DFT results

[MS-B86bl] CoRh5 (No. 10), spins up-up-down: net spin moment = 0.15 Bohr magnetons per atom